Q: What does r²SCAN-D4/SMD//B3LYP-D4 give for the aqueous cleavage of the Si-Si bond of SiH2F-SiH3 (a cluster model of silicon) by F⁻ with NH4⁺ (3 further explicit waters, etchant at 1 mol/L, its parts already together, associative path) (remark: this method missed its lab check; no saddle was found, so a constrained structure stands in for it)?
A: The Gibbs energy of the first transition state relative to the separated reactants (Si-F forms, 25 °C) is 27.5 kJ/mol.

Q: What does r²SCAN-D4/SMD//B3LYP-D4 give for the oxidation of the Si–Ge bond in the SiGe cluster model Si(GeH$_3$)(OH)$_2$-GeH$_3$ by HO$_2$⁻ in water (2 further explicit waters, etchant at 1 mol/L, multistep oxidation) (remark: this method missed its lab check; no saddle was found, so a constrained structure stands in for it)?
A: The Gibbs energy of the first transition state relative to the separated reactants (Si-O forms, 25 °C) is 21.1 kJ/mol.

Task: estimate the LC-ωPBE-D3(BJ)/SMD//B3LYP-D4 result for aqueous-phase Si–Br bond breaking induced by the HF$_2$⁻ ion in Si(SiH$_3$)$_3$–Br (model cluster for halogen-etched silicon) (no further explicit waters, etchant at 1 mol/L, associative path) (remark: this method missed its lab check; no saddle was found, so a constrained structure stands in for it; with so few waters the separated reactants lie too high, so the etchant seems too reactive).
Answer: Gibbs energy of the first transition state relative to the separated reactants (Si-F forms and H transfer, 25 °C) 29.7 kJ/mol and Gibbs energy of the second transition state relative to the separated reactants (Si-Br breaks, 25 °C) -14.8 kJ/mol

Q: What does LC-ωPBE-D3(BJ)/SMD//B3LYP-D4 give for Si–N bond cleavage by F⁻ in the silicon nitride cluster model SiF$_3$-N(SiH$_3$)$_2$ in aqueous solution (1 further explicit water, etchant at 1 mol/L, associative path) (remark: this method missed its lab check; in ωB97M-V/SMD it lies below a neighboring minimum, so is no barrier from that side; with so few waters the separated reactants lie too high, so the etchant seems too reactive)?
A: The Gibbs energy of the first transition state relative to the separated reactants (Si-F forms, 25 °C) is 35.4 kJ/mol.